Simulation summary

- YSc2S3 in #164: HSE06 hybrid DFT (remark: doubtful: it includes the strain energy of another functional's geometry) ΔEf -2.0 eV atom⁻¹
- MoPt2Co in #63: DFT (PBEsol) ΔEf -0.2 eV atom⁻¹
- SbIn3Te6 in #11: vdW-DF-cx (remark: doubtful: it includes the strain energy of another functional's geometry) ΔEf -0.2 eV atom⁻¹
- Ba2TiSnO6 in #25: DFT (PBEsol) ΔEf -2.8 eV atom⁻¹
- rock-salt GaP in Fm-3m: DFT (PBEsol) ΔEf -0.1 eV atom⁻¹; vs measured: GaP (cubic, F-43m): formation enthalpy -102.5 kJ/mol, or -0.5312 eV/atom (298 K)
- Cu8Al in #12: DFT-LDA (remark: doubtful: it includes the strain energy of another functional's geometry) ΔEf -0.1 eV atom⁻¹
- Ta2W5 in #12: LAK (remark: doubtful: it includes the strain energy of another functional's geometry) ΔEf -0.1 eV atom⁻¹
- ordered Ge0.8Sn0.2S0.2Te0.4Se0.4 in #12: SevenNet-0 (machine-learned potential) ΔEf -0.2 eV atom⁻¹
- LaFe3Ge2 in #194, ferromagnetic configuration: vdW-DF2 ΔEf -0.3 eV atom⁻¹
- BeZn4Se5 in I-4: DFT (PBEsol) ΔEf -0.7 eV atom⁻¹
- Ba3Al2GeSi in #12: PET-OMat-S (machine-learned potential) ΔEf -0.4 eV atom⁻¹
- DyCuPb in #216: MACE-MPA-0 (machine-learned potential) ΔEf -0.4 eV atom⁻¹
- Y6FeBi2 in #189: MACE-MPA-0 (machine-learned potential) ΔEf -0.5 eV atom⁻¹
- Ni2In in #63: DFT-LDA (remark: doubtful: it includes the strain energy of another functional's geometry) ΔEf 0.0 eV atom⁻¹
- K4Mg4As2BiSb in #107: PET-MAD-S 1.6 (machine-learned potential) ΔEf -0.8 eV atom⁻¹
- Al3BN2P2 in #156: DFT (PBEsol) ΔEf -0.7 eV atom⁻¹
- Lu2NO in #74: SevenNet-l3i5 (machine-learned potential) ΔEf -2.4 eV atom⁻¹
- NbVB6 in #8: HSE06 hybrid DFT ΔEf -0.5 eV atom⁻¹
- Co3Pd2Ge3 in #156: DFT (PBEsol) ΔEf -0.1 eV atom⁻¹
- TaPtNi2 in P4/mmm: AM05 ΔEf -0.4 eV atom⁻¹
- NbTa2SiC4 in #156: DFT (PBEsol) ΔEf 0.0 eV atom⁻¹
- C50H56F4N4O2 in #2: rVV10 ΔEf -0.2 eV atom⁻¹
- MoHf2Se3Te3 in P3m1: r²SCAN+rVV10 ΔEf -1.0 eV atom⁻¹
- CuTe5 in #65: PET-OMat-S (machine-learned potential) ΔEf 0.0 eV atom⁻¹
- TaCoNiAl5 in #25: HSE06 hybrid DFT ΔEf -0.3 eV atom⁻¹
- SrAg2Al2 in #129: r2SCAN meta-GGA ΔEf -0.3 eV atom⁻¹
- IrPTe in #14: vdW-DF2 (remark: doubtful: it includes the strain energy of another functional's geometry) ΔEf -0.2 eV atom⁻¹
- W5S6 in P-31c: DFT (PBEsol) ΔEf -0.3 eV atom⁻¹
- NaAlSe2 in I-42d: DFT-LDA (remark: doubtful: it includes the strain energy of another functional's geometry) ΔEf -1.0 eV atom⁻¹
- Mn2P in P63/mmc: DFT (PBEsol) (remark: doubtful: it relaxed to a cell whose proportions differ from the given one's by over 8%) ΔEf -0.3 eV atom⁻¹
- Mn2CoGe in #216: PET-OMat-S (machine-learned potential) ΔEf -0.2 eV atom⁻¹
- VRuCoGa in #99: DFT (PBEsol) ΔEf -0.3 eV atom⁻¹